First-principles data

With r2SCAN meta-GGA, we obtain for orthorhombic GdLa2O3 [Immm] a shear modulus of 71 GPa and an elastic modulus of 182 GPa. Calculations on hexagonal FeSc6Sb2 [P-62m] with r2SCAN meta-GGA yield a shear modulus of 45 GPa and an elastic modulus of 113 GPa. Calculations on hexagonal Ta3Bi2S6 [P6_3/mcm] with r2SCAN meta-GGA yield a shear modulus of 29 GPa and an elastic modulus of 76 GPa. Calculations on rhombohedral La3BaTe4 [R-3m] with r2SCAN+rVV10 yield a shear modulus of 24 GPa and an elastic modulus of 62 GPa. With r2SCAN meta-GGA, we obtain for monoclinic UNa2S3 [C2/m] a shear modulus of 25 GPa and an elastic modulus of 62 GPa. Calculations on orthorhombic Li2B2S5 [Cmcm] with r2SCAN+rVV10 yield a shear modulus of 10 GPa and an elastic modulus of 27 GPa. With r2SCAN+rVV10, we obtain for orthorhombic Pb3BaTe4 [Cmmm] a shear modulus of 22 GPa and an elastic modulus of 56 GPa. Calculations on Ba2Mo3O10 [C2/m] with r2SCAN+U yield a shear modulus of 55 GPa and an elastic modulus of 141 GPa. Calculations on Pt3Ag4 [R-3m] with r2SCAN meta-GGA yield a shear modulus of 55 GPa and an elastic modulus of 150 GPa. Calculations on orthorhombic NiHoGe3 [Cmmm] with r2SCAN meta-GGA yield a shear modulus of 67 GPa and an elastic modulus of 166 GPa. With r2SCAN+rVV10, we obtain for monoclinic Bi2SnIn2 [C2/m] a shear modulus of 8 GPa and an elastic modulus of 23 GPa. Calculations on tetragonal InAgGeS4 [I-4] with r2SCAN+rVV10 yield a shear modulus of 14 GPa and an elastic modulus of 37 GPa. Calculations on orthorhombic NdCoO3 [Pnma] with r2SCAN meta-GGA yield a shear modulus of 101 GPa and an elastic modulus of 260 GPa. Calculations on Ti3P-type Nb3Si [P42/n] with r2SCAN meta-GGA yield a shear modulus of 78 GPa and an elastic modulus of 205 GPa. Calculations on cubic europium dibromide (EuBr2) [Fm-3m] with r2SCAN meta-GGA yield a shear modulus of 12 GPa and an elastic modulus of 31 GPa. Calculations on tetragonal Al2CuAgS4 [I-42m] with r2SCAN+rVV10 yield a shear modulus of 27 GPa and an elastic modulus of 73 GPa.